Simulation summary

Calculations on Cr replacing Mo in MoSi₂Zr₃ [Pmc2₁] (1 of 4 replaced) with PBEsol+DMFT yield a maximum long-time d-shell magnetic moment in the paramagnetic phase of 1.339 μ_B and a maximum instantaneous local moment of a d shell of 2.526 μ_B.

With PBEsol+DMFT, we obtain for a neutral Cr-on-Mn antisite in Mn2Cr3GaS8 [R-3m] (28-atom cell) a maximum long-time d-shell magnetic moment in the paramagnetic phase of 4.634 μ_B and a maximum instantaneous local moment of a d shell of 4.676 μ_B.

With PBEsol+DMFT, we obtain for MnW3B8 [Pm] a maximum long-time d-shell magnetic moment in the paramagnetic phase of 1.189 μ_B, a maximum instantaneous local moment of a d shell of 2.302 μ_B and a quasiparticle mass renormalization of 1.688.

With PBEsol+DMFT, we obtain for Cr replacing Zn in zinc gallate [I4₁/amd] (1 of 4 replaced) a maximum long-time d-shell magnetic moment in the paramagnetic phase of 3.861 μ_B and a maximum instantaneous local moment of a d shell of 3.900 μ_B.

Calculations on the (101̄0) surface plane of RhSb₂Sr₆ [P6̄2m] (film 7.5 angstroms in thickness) with PBEsol+DMFT yield a maximum long-time d-shell magnetic moment in the paramagnetic phase of 0.002 μ_B, a maximum instantaneous local moment of a d shell of 0.885 μ_B and a quasiparticle mass renormalization of 1.007.

Calculations on the (101) surface plane of palladium sulfide [P4₂/mmc] (film 6.0 angstroms in thickness) with PBEsol+DMFT yield a maximum long-time d-shell magnetic moment in the paramagnetic phase of 0.042 μ_B, a maximum instantaneous local moment of a d shell of 0.881 μ_B and a quasiparticle mass renormalization of 1.064.

With PBEsol+DMFT, we obtain for In replacing Mg in Ga₃Mg₃Pd₂Rh [P6̄2m] (1 of 9 replaced) a maximum long-time d-shell magnetic moment in the paramagnetic phase of 0.075 μ_B and a maximum instantaneous local moment of a d shell of 1.129 μ_B.

Calculations on the (112̄0) surface plane of HfN₄Nb₂V [P3m1] (film 5.9 angstroms in thickness) with PBEsol+DMFT yield a maximum long-time d-shell magnetic moment in the paramagnetic phase of 1.634 μ_B and a maximum instantaneous local moment of a d shell of 2.337 μ_B.

Calculations on Ba replacing La in LTO La₂NiO₄ (25% Ba-doped) with PBEsol+DMFT yield a maximum long-time d-shell magnetic moment in the paramagnetic phase of 1.716 μ_B and a maximum instantaneous local moment of a d shell of 1.811 μ_B.

With PBEsol+DMFT, we obtain for the (101̄0) surface plane of Ga₂GeMn₂ [P3̄m1] (film 7.1 angstroms in thickness) a maximum long-time d-shell magnetic moment in the paramagnetic phase of 3.277 μ_B and a maximum instantaneous local moment of a d shell of 3.461 μ_B.

Calculations on Rh replacing Co in AuCoS₂ [R3̄m] (1 of 7 replaced) with PBEsol+DMFT yield a maximum long-time d-shell magnetic moment in the paramagnetic phase of 0.042 μ_B and a maximum instantaneous local moment of a d shell of 1.263 μ_B.

Calculations on Mg replacing In in Au₅InMn [P4/mmm] (1 of 4 replaced) with PBEsol+DMFT yield a maximum long-time d-shell magnetic moment in the paramagnetic phase of 3.938 μ_B and a maximum instantaneous local moment of a d shell of 4.008 μ_B.